Calculations on an O atom (bonded to 1 Ga and 2 Zn; 3.48 Å from the defect) at an O vacancy holding one H (charge -1; as H on metal; the missing O was bonded to 1 Ga and 2 Zn; nearest metals Ga at 1.8 Å, Zn at 2.1 Å, In at 2.5 Å, Zn at 3.0 Å and Zn at 3.4 Å) in amorphous InGaZnO4 with HSE06 on r²SCAN geometries (remark: such values missed their lab check; a learned potential made the glass; metals trap two of the electrons, and in HSE06 such forms are almost never as stable as charge +1; includes a lasting rearrangement of the glass) yield a quadrupole coupling C_Q of ¹⁷O of 5.06 MHz. With r2SCAN, we obtain for Sc substituting for Al at the metastable form of the coincidence interface of Al3Sc(111) with N-terminated wurtzite AlN(000-1) (substituting on the most open Al site, one antisite atom per 1.16 nm², matched at 4:13 surface cells, rotated by 13.9°, AlN strained by 3.2% and 3.2%) (remark: not checked against measurements; an idealized interface, with no sites tried inside the AlN; the clean interface may be only metastable; the antisite atom relaxes over 1 Å off that site) a segregation energy from a substitutional site in bulk Al3Sc (negative if bound) of -0.48 eV. Calculations on the etch step (*O)3SiF + HF(g) + MeOH(g) → (*O)2SiF2 + *OH + CH3OH(g) (HF breaking the Si-O back bond, with MeOH as the proton's relay) on (101) surface of α-cristobalite SiO2 with a single-silanol density of 4.9 nm⁻² (lateral cell size: 1.63 nm²) with r²SCAN+rVV10 (remark: not checked against measurements; a better way to the gas may need less) yield a desorption energy of the gaseous product of 0.65 eV. Calculations on a vacancy–H defect pair (V_N–H_i) in GaN (charge +1, spin 1/2, about Cs symmetry, nucleus: N with 4 Ga at 1.92 to 1.95 Å, 1.92 Å from the atom with the most spin, mean of 4 alike) with r²SCAN on HSE06 geometries (remark: this charge is never the stable one; in a test radical the isotropic part was over 25% off the all-electron value) yield an isotropic ¹⁴N hyperfine coupling a of 20.9 MHz and an axial ¹⁴N hyperfine coupling b (A∥ = a + 2b) of 2.75 MHz. Calculations on a free-standing (011) film of 8 cation layers cut from polar orthorhombic (Pca21) HfO2 (polar axis c, with 2 × (O replaced by 2 F) on each face per 37 Å² cell) with r²SCAN+rVV10 (remark: not checked against measurements; includes the effect of the field from its faces' net charge) yield an excess stress per face along the cell's 5.22 Å edge (positive if tensile) of -1.61 N/m, an excess stress per face perpendicular to the cell's 5.22 Å edge (positive if tensile) of -1.79 N/m and a magnitude of the shear excess stress per face along the cell's 5.22 Å edge of 0.09 N/m. Calculations on an O atom (neighbours Ga at 1.82 Å (which has 4 O), In at 2.08 Å (5 O), In at 2.18 Å (6 O)) in amorphous 5:1:3 indium-gallium-zinc oxide (melt-quench model no. 3, without defects, 1 eV smearing, energy calibration from the experimental ZnO peak position) with r²SCAN with a full core hole (remark: such values missed their lab check; a learned potential made the glass) yield an onset of the O K-edge absorption (where the cross-section reaches 0.25 Mb) of 531.66 eV, a centroid of the O K-edge absorption (over 528 to 548 eV) of 538.71 eV, a peak energy of the O K-edge absorption (1st of 4 peaks) of 533.7 eV, a peak energy of the O K-edge absorption (2nd of 4 peaks) of 537.1 eV, a peak energy of the O K-edge absorption (3rd of 4 peaks) of 541.4 eV and a peak energy of the O K-edge absorption (4th of 4 peaks) of 544.3 eV. Calculations on the dissociation of adsorbed CH2CHCHCH2 into adsorbed CH2CHCHCH and H on Ru(0001) with rev-vdW-DF2 yield a C-H distance in the transition state (breaking bond) of 1.56 Å, a magnitude of the transition state's imaginary frequency (rigid slab) of 826 cm-1, a net Bader charge on the adsorbate in the transition state of -0.51 e and a zero-point correction to the forward barrier of -0.10 eV. With PBEsol on rescaled r²SCAN geometries, we obtain for F bound to the Ti vacancy in TiN (Fm-3m) (F adjacent to 3 Ti and 4 N) (remark: not checked against measurements) a binding energy of interstitial F to the vacancy (positive if they attract, without zero-point energy) of 2.04 eV and a binding energy of interstitial F to the vacancy (positive if they attract, with zero-point energy from r2SCAN) of 2.06 eV. With RPBE//rev-vdW-DF2, we obtain for Al(CH3)2Cl(ads) on Al3Ti(110) with Al termination (remark: the same calculation in rev-vdW-DF2 missed its lab check; an adsorbate has partly split; some starts fell apart, so it may be short-lived) an adsorption energy (negative if bound) of -0.18 eV and a formation energy (against Al(s), CH4(g), HCl(g) and H2(g)) of 0.07 eV. With RPBE//rev-vdW-DF2, we obtain for the surface dissociation step SiH3Cl* + * → SiH3* + Cl* on Co/Si-terminated CoSi2(110) (remark: it probably has a faster way to split) an energy of the transition state relative to the gas-phase reactant of 0.81 eV. Calculations on a free pair of neutral lithium and technetium atoms (zero of energy at infinitely separated atoms, lowest electronic state obtained) with scalar-relativistic LDA (remark: not checked against measurements) yield an interaction energy (0.8 Å apart) of 60.95 eV, an interaction energy (0.9 Å apart) of 37.06 eV, an interaction energy (1 Å apart) of 22.26 eV, an interaction energy (1.1 Å apart) of 13.21 eV, an interaction energy (1.2 Å apart) of 7.783 eV and an interaction energy (1.3 Å apart) of 4.602 eV. Calculations on the reaction 3 AlH3(N(CH3)3)(g) + Ni(CO)4(g) → NiAl3(s) + 3 N(CH3)3(g) + 4 CO(g) + 9/2 H2(g) with r²SCAN+rVV10//rev-vdW-DF2 (remark: this method missed its lab check, putting depositions too far uphill) yield an electronic reaction energy of 1.44 eV, a reaction free energy with each gas at 1 bar (200 °C) of -3.38 eV, a reaction free energy with each gas at 1 bar (300 °C) of -4.31 eV and a reaction free energy with each gas at 1 bar (400 °C) of -5.24 eV. Calculations on interstitial H in amorphous Ga-Zn oxide (Ga:Zn = 1:1) (162-atom sample no. 2, Fermi level at the conduction band minimum, against ½H2) with HSE06 (relaxed in HSE06) (remark: a learned potential made the glass; not checked against measurements) yield a formation energy at the most stable site (charge -1, counting only the hydride at -1) of -0.23 eV. Calculations on CH3CH(CH3)OH* → CH3CH(CH3)O* + H* on C49 TiSi2(021) (Si-terminated, a < c < b setting) with harmonic transition-state theory on r²SCAN+rVV10//rev-vdW-DF2 (remark: the same calculation in rev-vdW-DF2 missed its lab check on barriers) yield a log10 of the forward rate constant in s⁻¹ (200 °C) of 10.1, a log10 of the forward rate constant in s⁻¹ (300 °C) of 10.5, a log10 of the forward rate constant in s⁻¹ (400 °C) of 10.8, a log10 of the backward rate constant in s⁻¹ (300 °C, per site at unit coverages) of -3.8 and a log10 of the reaction probability per collision from the gas (300 °C) of -0.4. Calculations on a Fe-on-C substitution (Fe_C) in 4H-SiC (4H, C k site, neutral charge state, off-site Fe (interstitial–vacancy-like), defect concentration 1×10²⁰ cm⁻³) with PBEsol (partly with r²SCAN force constants) + T-matrix and Boltzmann transport (remark: the same calculation in r2SCAN missed its lab check; from a small supercell, whose images affect the defect strongly) yield a lattice thermal conductivity at 300 K (perpendicular to c) of 143 W/(m K) and a lattice thermal conductivity at 300 K (along c) of 134 W/(m K). Calculations on a Pca2_1 Hf0.5Zr0.5O2 (011) slab in vacuum (8 cation layers) (polar axis c, Hf and Zr in alternate planes, at +1.5% biaxial strain, bare, faces named by its polarization as cut) with r²SCAN+rVV10 (remark: this method missed its lab check; the film left that phase as it relaxed, and what it became depends on the search) yield a change from the bulk in the spacing between cation layers 1 and 2 (counted from the polarization's positive face) of -38.5 %, a change from the bulk in the spacing between cation layers 2 and 3 (counted from the polarization's positive face) of 41.8 %, a change from the bulk in the spacing between cation layers 3 and 4 (counted from the polarization's positive face) of -30.5 %, a change from the bulk in the spacing between cation layers 4 and 5 (counted from the polarization's positive face) of 36.9 %, a change from the bulk in the spacing between cation layers 5 and 6 (counted from the polarization's positive face) of -30.6 % and a change from the bulk in the spacing between cation layers 6 and 7 (counted from the polarization's positive face) of 41.9 %. With PBE0-D3(BJ), we obtain for the gas-phase reaction Co(iPrCp)2 → Co(iPrCp) + iPrCp (remark: not checked against measurements; a ground state's spin is unsure) a bond dissociation enthalpy at 298 K of 351.3 kJ/mol and a reaction entropy at 298 K and 1 bar of 232 J/(mol K). With one-shot HSE06 on r²SCAN+rVV10 orbitals and geometries, we obtain for a freestanding (201)-oriented antipolar Pbca ZrO2 thin film with a thickness of 7 cation layers (Miller indices referred to a 10.1 × 5.3 × 5.1 Å cell, clean surface) (remark: this method missed its lab check; the k-mesh can miss a band edge) an ionisation energy (from the bulk band edge, mean of both faces) of 7.10 eV. With PBE0-D3(BJ), we obtain for the gas-phase reaction SiPhCl3 → SiCl3 + Ph a Si-C distance to the leaving ligand in the reactant of 1.843 Å, a total Wiberg-Mayer bond order to the leaving ligand of 0.85, a relaxed force constant of the bond that breaks of 320 N/m, a Bader charge on the leaving ligand in the reactant of -0.65 e and an electronic dissociation energy to unrelaxed fragments of 432 kJ/mol. With r²SCAN+rVV10//rev-vdW-DF2, we obtain for the decomposition of adsorbed cyclo[CH2CH2CH2CHCH] to adsorbed cyclo[CH2CH2CHCHCH] and adsorbed H on Si-terminated tetragonal MoSi2(112) (remark: not checked against measurements; the surface itself rearranges) a reaction energy (each species adsorbed separately) of -0.06 eV. With PBEsol with a finer k-mesh on r²SCAN+rVV10 geometries, we obtain for (0001)-oriented wurtzite AlN between shorted (111)-oriented gold electrodes (8 cation layers thick, fcc Au strained to match the film, abrupt interfaces, single domain) (remark: the same calculation in HSE06 missed its lab check; the electrode is strained by up to 6.6%) an electron barrier (interface that the polarization points away from) of 3.61 eV, an electron barrier (interface that the polarization points toward) of 2.55 eV, a hole barrier (interface that the polarization points away from) of 0.58 eV and a hole barrier (interface that the polarization points toward) of 1.64 eV. With r²SCAN+rVV10//rev-vdW-DF2, we obtain for the reaction iPr-dad* → 2 CH3CH(CH3)NCH* on Al/Co-terminated CoAl(110) (iPr-dad: 1,4-diisopropyl-1,4-diazabutadiene) (remark: the same calculation in rev-vdW-DF2 missed its lab check; the slab's lower magnetic state isn't used) an activation barrier from the adsorbed reactant of 0.28 eV and an energy of the transition state relative to the gas-phase reactant of -3.30 eV. Calculations on inward diffusion of H at the Al/Ni-terminated NiAl(110) surface (the most weakly bound atom of an adsorbed layer of 10.0 H atoms/nm² (7 per cell), with the others left on the surface, from its most stable site on the surface to that up to 2.15 Å deep) with BEEF-vdW on rescaled rev-vdW-DF2 geometries (remark: not checked against measurements) yield an overall barrier (without zero-point energy) of 1.10 eV. Calculations on an ordered alloy with Y on 1 of 2 Al sites in AlN (P63mc) (wurtzite structure, neutral AlYN2 cell of symmetry P3m1, Y fills whole (0001) planes, in shear on (10-10) along [-12-10], other stresses relaxed) with RPBE (remark: not checked against measurements; earlier instabilities weren't tested) yield an ideal shear strength (first peak of the true stress) of 4.98 GPa, an engineering shear strain at the peak stress of 14.9 % and a change in the ideal shear strength from the pure host's of -72.3 %.